DFT results

Sr₂RhPtN (P4/mmm), As incorporated on the N sublattice, 1-in-6 replacement by DFT (r2SCAN) => substitution energy E_sub 2.1 eV
Ce₃AlC (R-3m), Ga incorporated on the Al sublattice, 1-in-7 replacement by DFT (r2SCAN) (remark: doubtful: it includes the strain energy of another functional's geometry) => substitution energy E_sub -0.4 eV
MgLaNi₂As₂ (C2/m), Cd incorporated on the Mg sublattice, 1-in-4 replacement by PET-OMat-S (machine-learned potential) => substitution energy E_sub 1.3 eV
Sc₄BiS₂ (P2₁/m), Sn incorporated on the Bi sublattice, 1-in-4 replacement by hybrid DFT (HSE06) => substitution energy E_sub 0.0 eV
Mg₂ScNbO₆ (R3), Sn incorporated on the Nb sublattice, 1-in-4 replacement by r²SCAN+D3(BJ) => substitution energy E_sub 6.3 eV
Ta₃Mo₅ (P4/mmm), vanadium incorporated on the Mo sublattice (next to 2 Mo and 6 Ta), 1-in-20 replacement by hybrid DFT (HSE06) (remark: doubtful: it includes the strain energy of another functional's geometry) => substitution energy E_sub 0.3 eV
stannite Cu₂CdGeTe₄, Sc incorporated on the Cd sublattice, 1-in-4 replacement by PET-OMat-S (machine-learned potential) => substitution energy E_sub -1.0 eV
Mn5Si3-type Zr₅Si₃ (P6₃/mcm), Ta incorporated on the Zr sublattice (8-fold site), 1-in-20 replacement by PET-OMat-S (machine-learned potential) => substitution energy E_sub 0.2 eV
Hf₆CuZn₅ (C2/m), Au incorporated on the Zn sublattice (site 1 of 3), 1-in-10 replacement by DFT (r2SCAN) => substitution energy E_sub -0.3 eV
IrN2 (P21/c), Er substituting for Ir, 1 in 12 by DFT (r2SCAN) (remark: doubtful: it includes the strain energy of another functional's geometry) => substitution energy E_sub -2.7 eV
Ta2Si (I4/mcm), V substituting for Si, 1 in 8 by hybrid DFT (HSE06) => substitution energy E_sub 2.1 eV
L21 Co₂MnGa, Cr incorporated on the Mn sublattice, 1-in-8 replacement by DFT (r2SCAN) => substitution energy E_sub 0.7 eV